DFT results

Th₃Si₂ (No. 127) by DFT-r2SCAN → second-highest principal plasma energy divided by the highest 1, integrated solar absorptance A_sol of an optically flat surface 36 %, daylight transmittance at a film thickness of 10 nm 19.3 %, −ε1/ε2 at 555 nm 0.36, reflectance at 555 nm 62 %, reflectivity difference ΔR between polarisations at λ = 555 nm 0 points
Mg₂ZrSn (No. 129) by DFT-r2SCAN → second-highest principal plasma energy divided by the highest 1, integrated solar absorptance A_sol of an optically flat surface 28 %, daylight transmittance at a film thickness of 200 nm 0.00 %, −ε1/ε2 at 555 nm 0.51, reflectance at 555 nm 68 %, reflectivity difference ΔR between polarisations at λ = 555 nm 2 points
Cd₂Sn₂SbAs₃ (No. 5) by r2SCAN+rVV10 (remark: only rough, in a semimetal) → second-highest principal plasma energy divided by the highest 0.80
CaCdGe (No. 189) by DFT-r2SCAN (remark: only rough, in a semimetal) → second-highest principal plasma energy divided by the highest 0.73
Ti₂V₂C₃ (No. 166) by DFT-r2SCAN → second-highest principal plasma energy divided by the highest 1, integrated solar absorptance A_sol of an optically flat surface 45 %, daylight transmittance at a film thickness of 10 nm 22 %, −ε1/ε2 at 633 nm 0.00, reflectance at 633 nm 54 %, reflectivity difference ΔR between polarisations at λ = 633 nm 3 points
Hf₄ZrC₄ (No. 87) by DFT-r2SCAN → second-highest principal plasma energy divided by the highest 1, integrated solar absorptance A_sol of an optically flat surface 52 %, daylight transmittance at a film thickness of 200 nm 0.00 %, −ε1/ε2 at 555 nm 0.00, reflectance at 555 nm 47 %, reflectivity difference ΔR between polarisations at λ = 555 nm 9 points
YNi2Ge2 (I4/mmm) by r2SCAN+rVV10 → second-highest principal plasma energy divided by the highest 0.77, integrated solar absorptance A_sol of an optically flat surface 44 %, daylight transmittance at a film thickness of 10 nm 40 %, −ε1/ε2 at 633 nm 0.00, reflectance at 633 nm 40 %, reflectivity difference ΔR between polarisations at λ = 633 nm 14 points
HfSiS (No. 129) by DFT-r2SCAN → second-highest principal plasma energy divided by the highest 1, integrated solar absorptance A_sol of an optically flat surface 54 %, daylight transmittance at a film thickness of 200 nm 0.00 %, −ε1/ε2 at 555 nm 0.00, reflectance at 555 nm 43 %, reflectivity difference ΔR between polarisations at λ = 555 nm 2 points
eta-TiNi3 (P63/mmc) by DFT-r2SCAN → second-highest principal plasma energy divided by the highest 0.86, integrated solar absorptance A_sol of an optically flat surface 36 %, daylight transmittance at a film thickness of 10 nm 7 %, −ε1/ε2 at 633 nm 0.00, reflectance at 633 nm 65 %, reflectivity difference ΔR between polarisations at λ = 633 nm 1 points
Cu₂GeTeSe₂ (No. 44) by DFT-r2SCAN (remark: only rough, in a semimetal) → second-highest principal plasma energy divided by the highest 0.65
Ta₃AlC₂ (No. 194) by DFT-r2SCAN → second-highest principal plasma energy divided by the highest 1, integrated solar absorptance A_sol of an optically flat surface 44 %, daylight transmittance at a film thickness of 10 nm 12 %, −ε1/ε2 at 633 nm 0.00, reflectance at 633 nm 57 %, reflectivity difference ΔR between polarisations at λ = 633 nm 8 points
KBaGa (No. 63) by DFT-r2SCAN → second-highest principal plasma energy divided by the highest 0.98, integrated solar absorptance A_sol of an optically flat surface 52 %, daylight transmittance at a film thickness of 10 nm 63 %, −ε1/ε2 at 633 nm 0.40, reflectance at 633 nm 43 %, reflectivity difference ΔR between polarisations at λ = 633 nm 10 points
YRh₂Si (No. 194) by DFT-r2SCAN → second-highest principal plasma energy divided by the highest 0.37, integrated solar absorptance A_sol of an optically flat surface 38 %, daylight transmittance at a film thickness of 200 nm 0.00 %, −ε1/ε2 at 555 nm 0.16, reflectance at 555 nm 59 %, reflectivity difference ΔR between polarisations at λ = 555 nm 11 points
Sc₅SbTe₄ (No. 87) by DFT-r2SCAN → second-highest principal plasma energy divided by the highest 0.94, integrated solar absorptance A_sol of an optically flat surface 56 %, daylight transmittance at a film thickness of 10 nm 59 %, −ε1/ε2 at 633 nm 0.00, reflectance at 633 nm 24 %, reflectivity difference ΔR between polarisations at λ = 633 nm 1 points
Hf3InN (Cmcm) by DFT-r2SCAN → second-highest principal plasma energy divided by the highest 0.60, integrated solar absorptance A_sol of an optically flat surface 49 %, daylight transmittance at a film thickness of 200 nm 0.00 %, −ε1/ε2 at 555 nm 0.00, reflectance at 555 nm 50 %, reflectivity difference ΔR between polarisations at λ = 555 nm 6 points
LaTe₂ (No. 28) by DFT-r2SCAN (remark: only rough, in a semimetal) → second-highest principal plasma energy divided by the highest 0.70
Sc₂AsSe (No. 194) by DFT-r2SCAN → second-highest principal plasma energy divided by the highest 1, integrated solar absorptance A_sol of an optically flat surface 61 %, daylight transmittance at a film thickness of 10 nm 49 %, −ε1/ε2 at 633 nm 0.00, reflectance at 633 nm 30 %, reflectivity difference ΔR between polarisations at λ = 633 nm 5 points
MgTa2N3 (P63/mcm) by DFT-r2SCAN (remark: only rough, in a semimetal) → second-highest principal plasma energy divided by the highest 1
Ag₂CuSbSe₄ (No. 82) by DFT-r2SCAN (remark: only rough, in a semimetal) → second-highest principal plasma energy divided by the highest 0.76
TaNi4Al3 (P4/mmm) by DFT-r2SCAN → second-highest principal plasma energy divided by the highest 1, integrated solar absorptance A_sol of an optically flat surface 48 %, daylight transmittance at a film thickness of 10 nm 25 %, −ε1/ε2 at 633 nm 0.00, reflectance at 633 nm 44 %, reflectivity difference ΔR between polarisations at λ = 633 nm 0 points
LaCr2Si2C (P4/mmm) by DFT-r2SCAN → second-highest principal plasma energy divided by the highest 1, integrated solar absorptance A_sol of an optically flat surface 48 %, daylight transmittance at a film thickness of 10 nm 25 %, −ε1/ε2 at 633 nm 0.00, reflectance at 633 nm 47 %, reflectivity difference ΔR between polarisations at λ = 633 nm 5 points
Pd₅AgP (No. 123) by DFT-r2SCAN → second-highest principal plasma energy divided by the highest 1, integrated solar absorptance A_sol of an optically flat surface 38 %, daylight transmittance at a film thickness of 10 nm 27 %, −ε1/ε2 at 633 nm 0.26, reflectance at 633 nm 57 %, reflectivity difference ΔR between polarisations at λ = 633 nm 10 points
Sc3Zr2Sb3 (P63/mcm) by r2SCAN+rVV10 → second-highest principal plasma energy divided by the highest 0.68, integrated solar absorptance A_sol of an optically flat surface 50 %, daylight transmittance at a film thickness of 10 nm 34 %, −ε1/ε2 at 633 nm 0.00, reflectance at 633 nm 42 %, reflectivity difference ΔR between polarisations at λ = 633 nm 4 points
TaWB (Cmcm) by DFT-r2SCAN → second-highest principal plasma energy divided by the highest 0.99, integrated solar absorptance A_sol of an optically flat surface 43 %, daylight transmittance at a film thickness of 10 nm 21 %, −ε1/ε2 at 633 nm 0.00, reflectance at 633 nm 53 %, reflectivity difference ΔR between polarisations at λ = 633 nm 2 points
HfTi4Bi4 (I4/m) by DFT-r2SCAN → second-highest principal plasma energy divided by the highest 0.39, integrated solar absorptance A_sol of an optically flat surface 51 %, daylight transmittance at a film thickness of 200 nm 0.00 %, −ε1/ε2 at 555 nm 0.00, reflectance at 555 nm 47 %, reflectivity difference ΔR between polarisations at λ = 555 nm 5 points
Ta₂B (No. 140) by DFT-r2SCAN → second-highest principal plasma energy divided by the highest 0.61, integrated solar absorptance A_sol of an optically flat surface 44 %, daylight transmittance at a film thickness of 10 nm 20.6 %, −ε1/ε2 at 555 nm 0.00, reflectance at 555 nm 50 %, reflectivity difference ΔR between polarisations at λ = 555 nm 9 points
Sc₅Se₄S (No. 166) by DFT-r2SCAN → second-highest principal plasma energy divided by the highest 1, integrated solar absorptance A_sol of an optically flat surface 42 %, daylight transmittance at a film thickness of 200 nm 0.00 %, −ε1/ε2 at 555 nm 0.59, reflectance at 555 nm 45 %, reflectivity difference ΔR between polarisations at λ = 555 nm 1 points
Cr₄GeSe₈ (No. 216) by DFT-r2SCAN (remark: only rough, in a semimetal) → second-highest principal plasma energy divided by the highest 0.79
Hf₅Ge₃ (No. 193) by DFT-r2SCAN → second-highest principal plasma energy divided by the highest 0.66, integrated solar absorptance A_sol of an optically flat surface 48 %, daylight transmittance at a film thickness of 10 nm 21 %, −ε1/ε2 at 633 nm 0.00, reflectance at 633 nm 49 %, reflectivity difference ΔR between polarisations at λ = 633 nm 3 points
RhTe2 (Pa-3) by r2SCAN+rVV10 → second-highest principal plasma energy divided by the highest 1, integrated solar absorptance A_sol of an optically flat surface 51 %, daylight transmittance at a film thickness of 200 nm 0.00 %, −ε1/ε2 at 555 nm 0.00, reflectance at 555 nm 48 %, reflectivity difference ΔR between polarisations at λ = 555 nm 0 points
Mg7Pt2Au2 (Imm2) by DFT-r2SCAN → second-highest principal plasma energy divided by the highest 0.90, integrated solar absorptance A_sol of an optically flat surface 25 %, daylight transmittance at a film thickness of 10 nm 30 %, −ε1/ε2 at 633 nm 1.15, reflectance at 633 nm 73 %, reflectivity difference ΔR between polarisations at λ = 633 nm 9 points
ZrNbN2 (P4/mmm) by DFT-r2SCAN → second-highest principal plasma energy divided by the highest 1, integrated solar absorptance A_sol of an optically flat surface 15 %, daylight transmittance at a film thickness of 10 nm 48 %, −ε1/ε2 at 633 nm 3.35, reflectance at 633 nm 88 %, reflectivity difference ΔR between polarisations at λ = 633 nm 8 points